First-principles data

Crystal; Case; Functional; Remark; Core-level Zn 2p binding-energy shift (relative to its element's mean in the defect-free film) [eV]
a-In–Ga–Zn–O with cation ratio In:Ga:Zn = 3:1:1; "Zn atom (neighbours O at 1.94, 2.01 and 2.05 Å; H at 1.64 Å; nearest metal In at 3.10 Å; 1.64 Å from the defect) at an O vacancy with one H 4.0 Å away (charge -1; as H on metal; the missing O was bonded to 2 In and 2 Zn; the metals nearest to the vacant site are Ga at 1.6 Å, In at 1.6 Å, Zn at 2.1 Å, Ga at 3.2 Å and Zn at 3.4 Å)"; HSE06 ΔSCF on r2SCAN geometries; "not checked against measurements; a learned potential made the glass; it may ionize in a larger cell; metals trap two of the electrons, and in HSE06 such forms are almost never as stable as charge +1; without the cell's charged background, about 0.2 eV higher per unit of positive charge"; -0.21
amorphous In-Ga-Zn oxide (In:Ga:Zn = 1:1:2); "Zn atom (neighbours O at 1.97, 1.99 and 2.01 Å; H at 1.70 Å; nearest metal Zn at 2.60 Å; 1.7 Å from the defect) at an O vacancy with one H 4.8 Å away (charge -1; as H on metal; the missing O was bonded to 1 In and 2 Zn; the metals nearest to the vacant site are In at 1.4 Å, Zn at 2.0 Å, Zn at 2.5 Å, Zn at 3.1 Å and Zn at 3.3 Å)"; LAK ΔSCF on r2SCAN geometries; "not checked against measurements; a learned potential made the glass; metals trap two of the electrons, and in HSE06 such forms are almost never as stable as charge +1; without the cell's charged background, about 0.2 eV higher per unit of positive charge"; -0.04